r2SCAN0 predicts that the rubidium sodium thulium chloride Rb2NaTmCl6 (space group Fm-3m) has a formation energy of -2.5 eV atom⁻¹.
GGA-PBE predicts that TaRhGe (space group Pnma) has a formation energy of -0.5 eV atom⁻¹.
r2SCAN meta-GGA gives EuBr3 (space group Cmcm) a formation energy of -1.8 eV atom⁻¹. Experiment gives it a formation enthalpy of -799 kJ/mol.
r2SCAN meta-GGA gives Zn2Si2BN5 (space group P2_1) a formation energy of -0.9 eV atom⁻¹.
GGA-PBE gives CuTaS2 (space group P63mc) a formation energy of -0.8 eV atom⁻¹.
r2SCAN+rVV10 predicts that the potassium iodide K5I4 (space group C2/m) has a formation energy of -1.4 eV atom⁻¹.
r2SCAN meta-GGA gives LaMgAg intermetallic (space group P-62m) a formation energy of -0.3 eV atom⁻¹.
r2SCAN meta-GGA gives CuFe3Sb2O8 (space group R-3m) a formation energy of -1.4 eV atom⁻¹.
r2SCAN meta-GGA gives barium hexachloroplatinate (BaPtCl6) (space group F-43m) a formation energy of -1.5 eV atom⁻¹. Measurements on BaPtCl6 (phase not stated) find a formation enthalpy of -1180 kJ/mol (single crystal, 298 K).
r2SCAN meta-GGA predicts that Ru3Ir (space group P63/mmc) has a formation energy of -0.1 eV atom⁻¹.
r2SCAN meta-GGA gives the cerium platinum germanide CePtGe (space group Amm2) a formation energy of -1.1 eV atom⁻¹.
r2SCAN meta-GGA predicts that the cesium lithium fluoride CsLiF2 (space group C2/c) has a formation energy of -3.0 eV atom⁻¹.